Computed values

Crystal; System; Theory; Remark; Result
amorphous oxide with a metal composition of In:Ga:Zn = 1:4:1; O atom (bonded to 2 In and 2 Ga at 1.90 to 2.46 Å), defect-free, quenched sample 5; r2SCAN with semicore states; "such values missed their lab check; a learned potential made the glass"; quadrupole coupling C_Q of ¹⁷O 2.19 MHz
a-In2O3; "O atom (bonded to 4 In; 3.32 Å from the defect) at interstitial H (charge +1; as a hydroxyl; nearest metals In at 2.6 Å, In at 2.6 Å, In at 2.6 Å, In at 2.7 Å and In at 2.8 Å)"; HSE06 on r2SCAN geometries; "such values missed their lab check; a learned potential made the glass"; quadrupole coupling C_Q of ¹⁷O 1.99 MHz
amorphous In-Ga-Zn oxide (In:Ga:Zn = 3:1:1); "O atom (bonded to 3 In and 1 Zn; 2.87 Å from the defect) at an O vacancy (charge +2; the missing O was bonded to 2 In, 1 Ga and 1 Zn; nearest metals Zn at 2.3 Å, In at 2.5 Å, In at 2.7 Å, Ga at 2.9 Å and In at 3.1 Å)"; r2SCAN; "such values missed their lab check; a learned potential made the glass"; "quadrupole coupling C_Q of ¹⁷O 1.50 MHz; field-gradient asymmetry η 0.66"
a-In-Zn-O (cation ratio In:Zn = 1:1); "O atom (bonded to 1 In and 2 Zn; 3.44 Å from the defect) at an O vacancy (charge 0; the missing O was bonded to 1 In and 3 Zn; nearest metals In at 1.5 Å, Zn at 1.9 Å, Zn at 2.2 Å, Zn at 2.9 Å and Zn at 3.3 Å)"; HSE06 on r2SCAN geometries; "such values missed their lab check; a learned potential made the glass"; quadrupole coupling C_Q of ¹⁷O 2.67 MHz
InGaZnO4 quenched into the amorphous state at 3 K ps⁻¹; "O atom (bonded to 1 In, 1 Ga and 1 Zn; 2.58 Å from the defect) at interstitial H (charge -1; as a hydroxyl; nearest metals Ga at 2.3 Å, Zn at 2.4 Å, Zn at 2.5 Å, Zn at 2.6 Å and In at 2.6 Å)"; r2SCAN; "such values missed their lab check; a learned potential made the glass; it may ionize in a larger cell; metals trap two of the electrons, and in HSE06 such forms are almost never as stable as charge +1"; "quadrupole coupling C_Q of ¹⁷O 5.17 MHz; field-gradient asymmetry η 0.15"
amorphous In-Ga-Zn oxide (In:Ga:Zn = 4:1:1); "O atom (bonded to 3 In and 1 Zn; 3.66 Å from the defect) at an O vacancy (charge 0; the missing O was bonded to 4 In; nearest metals In at 1.8 Å, In at 2.1 Å, In at 2.2 Å, In at 2.8 Å and In at 3.5 Å)"; HSE06 on r2SCAN geometries; "such values missed their lab check; a learned potential made the glass; includes a lasting rearrangement of the glass"; quadrupole coupling C_Q of ¹⁷O -3.83 MHz
amorphous In-Ga-Zn oxide (In:Ga:Zn = 1:3:2); "O atom (bonded to 2 In and 2 Zn; 2.92 Å from the defect) at an O vacancy (charge +2; the missing O was bonded to 1 In, 2 Ga and 1 Zn; nearest metals In at 2.1 Å, Zn at 2.3 Å, Ga at 2.4 Å, Ga at 2.4 Å and In at 2.8 Å)"; LAK on r2SCAN geometries; "such values missed their lab check; a learned potential made the glass"; quadrupole coupling C_Q of ¹⁷O -1.52 MHz
a-In-Zn-O (cation ratio In:Zn = 1:2); "O atom (bonded to 2 In and 2 Zn; 3.30 Å from the defect) at an O vacancy (charge 0; the missing O was bonded to 1 In and 2 Zn; nearest metals Zn at 1.6 Å, Zn at 1.6 Å, In at 1.9 Å, Zn at 3.3 Å and Zn at 3.4 Å)"; LAK on r2SCAN geometries; "such values missed their lab check; a learned potential made the glass"; quadrupole coupling C_Q of ¹⁷O -2.30 MHz
a-In-Ga-O (cation ratio In:Ga = 3:1); "O atom (bonded to 3 In and 1 Ga; to 1 In and 2 Ga without the defect; 1.79 Å from the defect) at an O vacancy (charge +2; the missing O was bonded to 2 In and 1 Ga; nearest metals Ga at 2.3 Å, In at 2.5 Å, In at 2.5 Å, Ga at 2.6 Å and In at 2.9 Å)"; HSE06 on r2SCAN geometries; "such values missed their lab check; a learned potential made the glass"; quadrupole coupling C_Q of ¹⁷O 3.41 MHz
a-Ga-Zn-O (cation ratio Ga:Zn = 1:2); O atom (bonded to 1 Ga and 3 Zn at 1.90 to 2.30 Å) (the higher in coupling of 2 such), defect-free, quenched sample 5; r2SCAN with semicore states; "such values missed their lab check; a learned potential made the glass"; quadrupole coupling C_Q of ¹⁷O 4.87 MHz
amorphous oxide with a metal composition of In:Ga:Zn = 1:2:1; "O atom (bonded to 3 In and 1 Ga; 3.74 Å from the defect) at an O vacancy holding two H (charge 0; as two H on metals; the missing O was bonded to 2 Ga and 1 Zn; nearest metals Zn at 1.7 Å, Ga at 1.9 Å, Ga at 2.1 Å, Ga at 3.1 Å and Zn at 3.3 Å)"; LAK on r2SCAN geometries; "such values missed their lab check; a learned potential made the glass"; quadrupole coupling C_Q of ¹⁷O 1.53 MHz
a-In-Zn-O (cation ratio In:Zn = 1:5); "O atom (bonded to 4 Zn; 3.56 Å from the defect) at an O vacancy (charge 0; the missing O was bonded to 2 In and 2 Zn; nearest metals In at 1.5 Å, Zn at 2.0 Å, In at 2.5 Å, Zn at 2.5 Å and Zn at 3.3 Å)"; r2SCAN; "such values missed their lab check; a learned potential made the glass; includes a lasting rearrangement of the glass"; "quadrupole coupling C_Q of ¹⁷O 3.24 MHz; field-gradient asymmetry η 0.59"